Computed values

Calculations on a Tl$_2$ZnF$_4$(100) slab [I4/mmm] (8.2 Å film) with HSE06 yield a calculated min. direct gap of 5.194 eV.
With PBEsol, we obtain for the (11-20) surface of SrPb2Te3 [P-3m1] (9.2 Å film) a calculated min. direct gap of 1.589 eV.
With revTPSS, we obtain for KBiTe2 [R-3m] a calculated min. direct gap of 1.366 eV.
Calculations on a Hf$_2$ZrSiC$_4$(11$\bar{2}$0) slab [P3m1] (3.5 Å film) with HSE06 yield a calculated min. direct gap of 1.625 eV.
Calculations on a Ca$_4$PbTe$_5$(110) slab [I4/mmm] (9.5 Å film) with HISS yield a calculated min. direct gap of 1.831 eV.
With HISS, we obtain for CsLaSTe [R3m] a calculated min. direct gap of 3.081 eV.
Calculations on a Sr$_2$TiO$_3$F$_2$(100) slab [P4/nmm] (5.6 Å film) with HSE12s yield a calculated min. direct gap of 5.057 eV.
With HISS, we obtain for a BaCuAs(110) slab [I4$_1$md] (6.2 Å film) a calculated min. direct gap of 1.425 eV.
With WC, we obtain for a LiSnS$_2$(10$\bar{1}$0) slab [R$\bar{3}$m] (4.3 Å film) (remark: doubtful: a label or description may not fit the structure that was computed) a calculated min. direct gap of 0.821 eV.
With r2SCAN, we obtain for the (010) surface of In3AlN2As2 [Cm] (3.6 Å film) a calculated min. direct gap of 1.986 eV.
Calculations on a (11$\bar{2}$0)-cut slab of ScInS$_2$ (about 7 Å thick (on the ordered crystal's own axes), with O for the outermost S) with HSEsol yield a calculated min. direct gap of 2.100 eV.
Calculations on a HfTi$_2$SiO$_8$(100) slab [Cmm2] (9.6 Å film) with PBEsol yield a calculated min. direct gap of 1.269 eV.
With TASK, we obtain for a GaAl$_2$As$_3$(100) slab [Pmn2$_1$] (8.0 Å film) a calculated min. direct gap of 2.232 eV.
Calculations on the (110) surface of Ga3N2P [Cmc21] (10.2 Å film) with HSE06 yield a calculated min. direct gap of 2.749 eV.
Calculations on a Rb$_4$BeP$_2$(11$\bar{2}$0) slab [R$\bar{3}$m] (14.4 Å film) with mBEEF yield a calculated min. direct gap of 0.656 eV.
Calculations on a Mg$_2$ZnTe$_3$(010) slab [Cc] (20.1 Å film) with TPSS yield a calculated min. direct gap of 2.320 eV.
With GW (G₀W₀@r²SCAN), we obtain for a SrCaGe(100) slab [P4/nmm] (17.1 Å film) a calculated min. direct gap of 0.820 eV.
With HSE06@PBE, we obtain for a Na$_4$HgP$_2$(11$\bar{2}$0) slab [R$\bar{3}$m] (5.0 Å film) a calculated min. direct gap of 1.629 eV.
With HSE06, we obtain for In$_4$AlSb$_5$ [I$\bar{4}$m2] a calculated min. direct gap of 0.629 eV.
With SCAN+rVV10, we obtain for a KPbP(11$\bar{2}$0) slab [P6$_3$mc] (8.3 Å film) a calculated min. direct gap of 0.518 eV.
Calculations on an ultrathin sheet of Tl$_2$ZrBr$_6$ [R$\bar{3}$] (2 layers) with HISS+SOC yield a calculated min. direct gap of 4.072 eV.
Calculations on TlCl2Br [Cm] with rVV10 yield a calculated min. direct gap of 1.337 eV.
Calculations on the (110) surface of K2LiGaAs2 [Cmce] (14.4 Å film) with HISS yield a calculated min. direct gap of 1.801 eV.
With HSE06, we obtain for CdIn$_4$As$_4$Se [R3m] a calculated min. direct gap of 0.365 eV.